When CB electrons in wulfenite (lead molybdate) is calculated with r²SCAN + SOC, the Seebeck coefficient at 600 K (doping 1e+18 per cm³) is -721 μV/K, the Seebeck coefficient at 600 K (doping 1e+19 per cm³) is -522 μV/K, the Seebeck coefficient at 600 K (doping 1e+20 per cm³) is -324 μV/K and the Seebeck coefficient at 600 K (doping 1e+21 per cm³) is -128 μV/K.
When holes in AgScCr<sub>2</sub>O<sub>8</sub>·2H<sub>2</sub>O (P-1, No. 2) is calculated with HSE06 + SOC (remark: The holes are so heavy that they may hop rather than move in bands, which the calculation assumes), the Seebeck coefficient at 600 K (doping 1e+18 per cm³) is 766 μV/K, the Seebeck coefficient at 600 K (doping 1e+19 per cm³) is 568 μV/K, the Seebeck coefficient at 600 K (doping 1e+20 per cm³) is 369 μV/K and the Seebeck coefficient at 600 K (doping 1e+21 per cm³) is 167 μV/K.
When electrons in Hg2Cr2O8·H2O (C2/c) is calculated with HSE06 + SOC, the Seebeck coefficient at 600 K (doping 1e+18 per cm³) is -764 μV/K, the Seebeck coefficient at 600 K (doping 1e+19 per cm³) is -565 μV/K, the Seebeck coefficient at 600 K (doping 1e+20 per cm³) is -366 μV/K and the Seebeck coefficient at 600 K (doping 1e+21 per cm³) is -166 μV/K.
We ran r²SCAN + SOC on holes in Pt<sub>2</sub>BaP<sub>3</sub> (P2<sub>1</sub>/c, No. 14) (remark: The undoped crystal's own electrons and holes change the coefficient by 10 μV/K or more up to 10¹⁸ per cm³ at 300 K, up to 10²⁰ at 600 K and up to 10²⁰ at 900 K, and the second set's often at heavier doping and lower temperature too. Those values hang on the gap, and on giving electrons and holes the same relaxation time. r2SCAN usually makes a gap too narrow. HSE06 gives these bands a gap of 0.46 eV) and found that its Seebeck coefficient at 600 K (doping 1e+18 per cm³) is 43 μV/K, its Seebeck coefficient at 600 K (doping 1e+19 per cm³) is 122 μV/K, its Seebeck coefficient at 600 K (doping 1e+20 per cm³) is 214 μV/K and its Seebeck coefficient at 600 K (doping 1e+21 per cm³) is 91 μV/K.